First-principles data

a-InGaZnO$_{4}$ at a low density of 5.53 g/cm³, Ga atom (bonded to 4 O; 3.89 Å from the defect) at an O vacancy (charge +2; the missing O was bonded to 2 In and 1 Zn; nearest metals In at 2.2 Å, In at 2.4 Å, Zn at 2.6 Å, Zn at 3.7 Å and Zn at 3.7 Å) | r2SCAN (remark: not checked against measurements; a learned potential made the glass; without the cell's charged background, about 0.2 eV higher per unit of positive charge; with the core hole its sign may differ) | initial-state Ga 1s binding-energy shift (relative to its element's mean in the defect-free film): -0.32 eV | initial-state Ga 1s binding-energy shift (relative to the same atom without the defect): 0.00 eV